Formula; Case; Theory; Remark; log10 of the relative uptake rate on Cu(111) versus SiOCH at 150 °C; log10 of the relative uptake rate on Cu(111) versus SiOCH at 250 °C; log10 of the relative uptake rate on Cu(111) versus SiOCH at 350 °C
adsorbate-free Cu(111) against model SiOCH (methylated a-SiO2, 2.8 Si-bound CH3 and 1.4 OH per square nanometre); "initial uptake of bis(cyclopentadienyl)ruthenium after the inhibitor 3-hexyne (100 Pa; a layer with a one-molecule gap in each cell wherever it stays), precursor at 10 Pa"; transition-state theory on rev-vdW-DF2//r2SCAN+rVV10 (no better than guessing on published processes); "this method missed its lab check on sticking probabilities; first steps on ideal surfaces, not a film's selectivity; one patch of a glass that a learned potential made; the slab may have a lower form; this approach missed its lab check on selectivity; uptake on Cu(111) is rough; uptake on SiOCH may be too low"; 14.1; 8.3; 8.5